First-principles data

According to DFT (LDA), a (010)-oriented surface of Al₃Ga₂Ag (space group No. 12) (4.3 Å film) (remark: doubtful: it includes the strain energy of another functional's geometry) has an E_surf of 1.11 J/m^2. According to SOGGA11, gallium incorporated on the aluminum sublattice in AlZn₄Cu₃Y₂ (space group No. 115) (1 in 4) (remark: doubtful: it includes the strain energy of another functional's geometry) has a ΔE_sub of 0.03 eV. According to DFT-PBEsol, a (001)-oriented surface of Ni₅GeAs₂ (space group No. 71) (11.2 Å film) has an electronic DOS in a window of about ±0.2 eV centered on the Fermi energy of 0.608 states/eV per atom. At the DFT-r2SCAN level, HfZrMo2Si2 (space group Pmn21) shows an atomic volume of 16.7 Å^3/atom. At the r²SCAN+rVV10 level, palladium incorporated on the copper sublattice in copper zinc tin selenide (Cu₂ZnSnSe₄) (space group No. 121) (1 in 8) shows a ΔE_sub of 0.80 eV. According to DFT-r2SCAN, Ag₂Te₂Se (space group No. 2) has an electronic DOS in a window of about ±0.4 eV centered on the Fermi energy of 0.508 states/eV per atom. According to DFT-HSE06, the (001) surface of InSnSe3 (space group P-1) (7.2 Å film) has an ionization potential of 5.47 eV. At the rVV10 level, Nb2CSe2 (space group P-3m1) shows an electronic DOS in a window of about ±0.2 eV centered on the Fermi energy of 0.216 states/eV per atom. According to r²SCAN+rVV10, LiCrBr4 (space group P2/m) has an electron effective mass of 1.18 m0. According to HSE06+D3(BJ), a 2D slab of OsO₂Cl₂ (space group No. 139) (2 layers) has an electron work function of 7.32 eV. According to DFT (LDA), the (100) surface of RhZn8 (space group I4/mmm) (8.2 Å film) (remark: doubtful: it includes the strain energy of another functional's geometry) has an E_surf of 1.40 J/m^2. At the DD-PBE0 level, Cd substituting for Cu in CuCrO2 (space group Cmcm) (1 in 8) shows a calculated width of the largest electronic gap close to EF of 1.182 eV and a calculated energy gap between occupied and unoccupied states of 0.000 eV. As measured, undoped CuCrO2 (R-3m) has a band gap of 3.2 eV. At the SevenNet-0 (machine-learned potential) level, P substituting for Te in Cu2NiZnTe4 (space group I-42m) (1 in 16) shows a ΔE_sub of 0.55 eV. According to DFT-r2SCAN, Co₃Mo (space group No. 139) has an electronic DOS in a window of about ±0.4 eV centered on the Fermi energy of 0.825 states/eV per atom, a spin polarization near the Fermi level of -25.90 % and a maximum local spin moment of 1.510 Bohr magnetons. At the DFT-r2SCAN level, Rh₂Ta (space group No. 62) shows a calculated energy gap of 0.00 eV. According to DFT-PBEsol, Zn substituting for W in WAl5 (space group P6322) (1 in 8) has an electronic DOS in a window of about ±0.4 eV centered on the Fermi energy of 0.265 states/eV per atom. At the SOGGA level, Bi substituting for Pb in YCuPbS3 (space group Pnma) (1 in 8) (remark: doubtful: it includes the strain energy of another functional's geometry) shows a ΔE_sub of 1.51 eV. At the DFT-r2SCAN level, Sb substituting for Si (site 3 of 3) in Ca4Au5Si3 (space group Cm) (1 in 9) shows a ΔE_sub of -0.17 eV. According to OFR2, GaPdRuHf (space group No. 119) has an electronic DOS in a window of about ±0.2 eV centered on the Fermi energy of 0.271 states/eV per atom and a mean Fermi velocity ⟨vF⟩ of 6.827 10⁵ m/s. At the r²SCAN+SOC level, the (100) surface of Mg2IrSi2 (space group P4/mbm) (12.4 Å film) shows an electron work function of 4.11 eV. At the DFT-r2SCAN level, Al₂InPSb₂ (space group No. 8) shows an atomic volume of 28.1 Å^3/atom. According to DFT-PBEsol, titanium incorporated on the chromium sublattice in CrTa₂ (space group No. 139) (1 in 9) has a ΔE_sub of 0.44 eV. At the HSE12 level, Zn₃TeSe₂ (space group No. 24) shows a median optical transition energy of 5.322 eV. According to r²SCAN-L, monoclinic magnesium wolframate has a calculated width of the largest electronic gap close to EF of 3.498 eV and a calculated energy gap between occupied and unoccupied states of 3.498 eV. In experiments on it, the band gap is 4.06 eV (wolframite, direct, optical absorption).